DFT (r2SCAN) run on hexagonal ScHfSnN (P6_3mc) finished: DOS near E_F (about ±0.2 eV) = 0.373 states/eV per atom
hybrid DFT (HSE06) run on trigonal Hf4Al2CF (P-3m1) finished: DOS near E_F (about ±0.2 eV) = 0.327 states/eV per atom
DFT-PBEsol run on tetragonal IrNiCu (I4mm), pressurized to 2.5 GPa finished: DOS near E_F (about ±0.2 eV) = 1.290 states/eV per atom, Fermi-surface average of v_F = 2.634 10⁵ m/s
DFT-PBEsol run on rhombohedral In3Ga2N4As (R3m), +1.5% [0001] uniaxial strain finished: DOS near E_F (about ±0.2 eV) = 0.037 states/eV per atom, E(ε) − E(0) = 2.220 meV/atom, uniaxial stress (tension positive) = 3.002 GPa
DFT-PBEsol run on tetragonal MoNiAl2 (P4mm) finished: DOS near E_F (about ±0.2 eV) = 0.513 states/eV per atom, Fermi-surface average of v_F = 4.230 10⁵ m/s, free-carrier plasma energy averaged over all directions = 4.558 eV, ab-plane unscreened plasma frequency = 4.896 eV, ω_p ∥ c = 3.792 eV, bulk resistivity × MFP, directional mean = 11.87 10⁻¹⁶ Ω m²
DFT (LDA) run on tetragonal MgPd2Ag (P4/mmm) finished: DOS near E_F (about ±0.2 eV) = 0.220 states/eV per atom, Fermi-surface average of v_F = 8.480 10⁵ m/s
r2SCAN+SOC run on tetragonal Pt2Si (I4/mmm), [110], [001] shear strain component = +5.4% finished: DOS near E_F (about ±0.2 eV) = 0.255 states/eV per atom, Fermi-surface average of v_F = 9.632 10⁵ m/s, E(ε) − E(0) = 8.849 meV/atom, σ_shear = 3.497 GPa
HSEsol run on orthorhombic ZrNbWPd (Immm), -1% [010] uniaxial strain finished: DOS near E_F (about ±0.2 eV) = 0.559 states/eV per atom, E(ε) − E(0) = 0.960 meV/atom, uniaxial stress (tension positive) = -1.794 GPa